First-principles data

Pt₃Cu₄Au₂ in C2/m
functional: r2SCAN meta-GGA
E_f: -0.1 eV atom⁻¹

Sr₂InTaO₆ in Fm-3m
functional: r2SCAN meta-GGA
electron occupation of the 2p subshell per oxygen atom: 5.1
normalized first moment of the occupied O 2p projected density of states about the VBM: -1.92 eV

KGdCuO₃ in C2/m
functional: r2SCAN meta-GGA
electron band mass: 2.90 m₀

La₃Ni₄Ge₂ in C2/m
functional: r2SCAN meta-GGA
ħω_p: 2.59 eV
rms Fermi velocity ⟨v_F²⟩^(1/2): 2.65 ×10⁵ m/s
ρλ: 22.1 ×10⁻¹⁶ Ω m²
min. plasma freq.: 1.55 eV
largest intraband plasma frequency: 3.26 eV
ρλ product along the best axis: 14.7 ×10⁻¹⁶ Ω m²

Cs₃Fe₂F₉ in P6₃/mmc
functional: r2SCAN+U
shortest Fe–F bond length: 1.87 angstrom
shortest Cs–F bond length: 3.06 angstrom

CaNi₂GeAs in I4mm
functional: r2SCAN meta-GGA
volume: 16 Å³ per atom

Sr₂PdHfO₆ in P2₁/c
functional: r2SCAN meta-GGA
bulk elastic modulus: 173 GPa

La₂Pd₄CuGa₃ in P-4m2
functional: r2SCAN meta-GGA
bulk elastic modulus: 107 GPa